First-principles data

* CuGaSSe (Cc): GGA-PBEsol length of lattice vector a 7.676 Å, cell length b 7.677 Å, unit cell dimension c 6.590 Å, theoretical density 5.115 g/cm³, ⟨d_NN⟩ 2.303 Å, lattice angle β of the conventional cell 125.2 deg
* trigonal Au1 Cu1 In1 Sb1 (P3m1), (112̄0) surface plane, film thickness 6.5 Å: GGA-PBEsol workfunction 4.49 eV
* anatase-type ZrO₂, (110) surface plane, film thickness 4.2 Å: HSE06@PBE calculated band gap E_g 4.73 eV [measured: ZrO2 (phase not stated): band gap = 5.8 eV (gate oxide)]
* α-Ge₃N₄, O(N) (site 1 of 4), substitution level 1/16: GGA-PBEsol substitution energy E_sub -0.44 eV
* tetragonal ordered Ge₀.₂₅Si₀.₇₅O₂ (P4̄), Al(Si) (site 2 of 2), substitution level 1/6: GGA-PBEsol substitution energy E_sub 2.70 eV
* trigonal As1 Ga3 P1 Sb1 (P3m1), (112̄0) surface plane, film thickness 8.1 Å: r²SCAN electron affinity χ 3.99 eV
* rhombohedral ordered Cd₀.₅Hg₀.₅Te (R3m), (112̄0) surface plane, film thickness 9.2 Å: GGA-PBE calculated smallest direct gap 0.968 eV
* PtTl2 (I4/mcm), neutral Tl interstitial, 24-atom cell: r²SCAN average DOS within approximately ±0.4 eV of the Fermi level 0.409 states/eV per atom
* trigonal Hf1 S5 Se1 Sn2 (P3m1), Sb(Se), substitution level 1/4: r2SCAN+rVV10 (remark: doubtful) net spin magnetisation per cell 0.272 μB, max. atomic spin moment m_s 0.060 μB
* monoclinic ordered W₀.₅Mo₀.₅Se₂ (Cm): PBE+D3(BJ) V/N 19.7 Å³ per atom
* cubic Cs2 Ge1 I6 (Fm3̄m), (111) surface plane, film thickness 13.1 Å: GGA-PBE workfunction 5.45 eV
* orthorhombic Ir1 Si2 Ti1 (Pmn2₁), (100) surface plane, film thickness 7.8 Å: GGA-PBEsol γ_surf 1.56 J/m^2
* monoclinic ordered CdS₀.₅Se₀.₂₅Te₀.₂₅ (Pm): r²SCAN V/N 28.6 Å³ per atom
* Si2CGe (P3m1), (11-20) surface, 5.1 Å film: r²SCAN γ_surf 0.76 J/m^2
* zircon ThGeO₄, La(Th), substitution level 1/6: r²SCAN length of lattice vector a 7.261 Å, unit cell dimension c 6.590 Å, average bond length at the dopant site (8 nearest neighbors) 2.481 Å, volume change per atom 0.589 %
* orthorhombic Ag1 As1 K2 (Cmcm), Sn(As), 12.5% Sn doping: TPSS net spin magnetisation per cell 1 μB, max. atomic spin moment m_s 0.337 μB